crystal & case & method & E$_{surf}$ [J m-2] \\
\hline
baryte (BaSO$_{4}$) & (001) slab, 3.6 Å film & r2SCAN+D3(BJ)-ATM & 0.50 \\